First-principles data

## the aqueous cleavage of the Si-Ge bond of SiH2F-GeH3 (a cluster model of SiGe) by F⁻, 3 further explicit waters, etchant at 1 mol/L, associative path
LC-ωPBE-D3(BJ)/SMD//B3LYP-D4 results
remark: this method missed its lab check; the change with temperature is unreliable; ωB97M-V's barriers for Ge and SiGe are far above those from measured etch rates
log10 of the Eyring rate per bond in s⁻¹ (80 °C, 1 mol/L of etchant): 2.9

## cleavage of the Zr–O bond by HF in water for the Zr(OH)3-OZr(OH)3 cluster model of ZrO2, 6 further explicit waters, etchant at 1 mol/L, a path on which the metal first binds the new group
r2SCAN-D4/SMD//B3LYP-D4 results
remark: this method missed its lab check; the change with temperature is unreliable; the vibrations don't confirm a saddle; the metal has fewer neighbors than in many solids, so may react far more easily than its film; the metal may hold too few waters; ωB97M-V's barriers on metals are below measured ones; forms with a further bridge, which can be much lower, were left out
log10 of the Eyring rate per bond in s⁻¹ (80 °C, 1 mol/L of etchant): 6.8

## Sn(OH)–OSnOH + H3O⁺(aq) (Sn–O acid hydrolysis, SnO cluster model), 3 further explicit waters, etchant at 1 mol/L, hydrolysis
r2SCAN-D4/SMD//B3LYP-D4 results
remark: this method missed its lab check; the change with temperature is unreliable; rough, as its top isn't a saddle; the metal has fewer neighbors than in many solids, so may react far more easily than its film; the metal may hold too few waters; ωB97M-V's barriers on metals are below measured ones; forms with a further bridge, which can be much lower, were left out
log10 of the Eyring rate per bond in s⁻¹ (80 °C, 1 mol/L of etchant): 7.3
log10 of the Eyring rate per bond in s⁻¹ (160 °C, 1 mol/L of etchant): 8.4

## combined attack of HF and H3O⁺ on a VO(OH)2-OVO(OH)2 cluster representing V2O5 with V–O bond rupture in aqueous medium, 3 further explicit waters, etchant at 1 mol/L, its parts already together, a path on which the metal first binds the new group
ωB97M-V/C-PCM//B3LYP-D4 results
remark: this method missed its lab check; the change with temperature is unreliable; the metal has fewer neighbors than in many solids, so may react far more easily than its film; the metal may hold too few waters; ωB97M-V's barriers on metals are below measured ones; forms with a further bridge, which can be much lower, were left out
log10 of the Eyring rate per bond in s⁻¹ (80 °C, 1 mol/L of preassociated etchant): 3.7

## cleavage of the Sn–O bond by HF in water for the Sn(OH)3-OSn(OH)3 cluster model of SnO2, 6 further explicit waters, etchant at 1 mol/L, a path on which the metal first binds the new group
LC-ωPBE-D3(BJ)/SMD//B3LYP-D4 results
remark: this method missed its lab check; the change with temperature is unreliable; the vibrations don't confirm a saddle; the metal has fewer neighbors than in many solids, so may react far more easily than its film; the metal may hold too few waters; ωB97M-V's barriers on metals are below measured ones; forms with a further bridge, which can be much lower, were left out
log10 of the Eyring rate per bond in s⁻¹ (80 °C, 1 mol/L of etchant): 4.6

## Hf–O bond cleavage by HCl in the hafnium silicate cluster model HfF3-OSi(OH)3 in aqueous solution, 3 further explicit waters, etchant at 1 mol/L, its parts already together, a path on which the metal first binds the new group
PBE0-D3(BJ)/SMD//B3LYP-D4 results
remark: this method missed its lab check; the change with temperature is unreliable; the metal has fewer neighbors than in many solids, so may react far more easily than its film; the metal may hold too few waters; ωB97M-V's barriers on metals are below measured ones; forms with a further bridge, which can be much lower, were left out
log10 of the Eyring rate per bond in s⁻¹ (80 °C, 1 mol/L of preassociated etchant): 6.1

## OH⁻-mediated Ge–O cleavage of Ge(OH)3-OSiH3, a cluster model of oxidized SiGe, in aqueous solution, no further explicit waters, etchant at 1 mol/L, associative path
DLPNO-CCSD(T)/CBS//B3LYP-D4 plus ωB97M-V/SMD solvation results
remark: this method missed its lab check; the change with temperature is unreliable; with so few waters the barrier may be far off
log10 of the Eyring rate per bond in s⁻¹ (80 °C, 1 mol/L of etchant): 5.3

## the aqueous cleavage of the Ge-O bond of Ge(OH)3-OGe(OH)3 (a cluster model of GeO2) by OH⁻, 2 further explicit waters, etchant at 1 mol/L, associative path
ωB97M-V/C-PCM//B3LYP-D4 results
remark: this method missed its lab check; the change with temperature is unreliable
log10 of the Eyring rate per bond in s⁻¹ (80 °C, 1 mol/L of etchant): 7.9

## the aqueous cleavage of the Si-O bond of Si(OH)2-O in the ring Si(OH)2O(SiH2O) (a cluster model of strained SiO2) by HF with H3PO4, 3 further explicit waters, etchant at 1 mol/L, its parts already together, associative path
PBE0-D3(BJ)/SMD//B3LYP-D4 results
remark: this method missed its lab check; the change with temperature is unreliable
log10 of the Eyring rate per bond in s⁻¹ (80 °C, 1 mol/L of preassociated etchant): 8.1
log10 of the Eyring rate per bond in s⁻¹ (160 °C, 1 mol/L of preassociated etchant): 7.2

## Ta–O bond cleavage in TaO(OH)2-OTaO(OH)2 (a cluster model of Ta2O5) by OH⁻ in aqueous solution, 2 further explicit waters, etchant at 1 mol/L, hydrolysis
LC-ωPBE-D3(BJ)/SMD//B3LYP-D4 results
remark: this method missed its lab check; the change with temperature is unreliable; rough, as its top isn't a saddle; the metal has fewer neighbors than in many solids, so may react far more easily than its film; the metal may hold too few waters; ωB97M-V's barriers on metals are below measured ones; forms with a further bridge, which can be much lower, were left out
log10 of the Eyring rate per bond in s⁻¹ (80 °C, 1 mol/L of etchant): 5.7

## HOCl oxidation of the Si–H bond of the Si model cluster SiH(SiH3)2–H in water, 3 further explicit waters, etchant at 1 mol/L, one-step oxidation
DLPNO-CCSD(T)/CBS//B3LYP-D4 plus ωB97M-V/SMD solvation results
remark: this method missed its lab check; the change with temperature is unreliable; only the oxidant's O transfer was searched, and its Cl transfer may be much faster
log10 of the Eyring rate per bond in s⁻¹ (80 °C, 1 mol/L of etchant): -8.6

## H3O⁺-assisted aqueous reaction of HF with the low-k SiOCH model cluster Si(OH)2F-CH3 that breaks the Si–C bond, 3 further explicit waters, etchant at 1 mol/L, its parts already together, associative path
DLPNO-CCSD(T)/CBS//B3LYP-D4 plus ωB97M-V/SMD solvation results
remark: this method missed its lab check; the change with temperature is unreliable
log10 of the Eyring rate per bond in s⁻¹ (80 °C, 1 mol/L of preassociated etchant): -11.8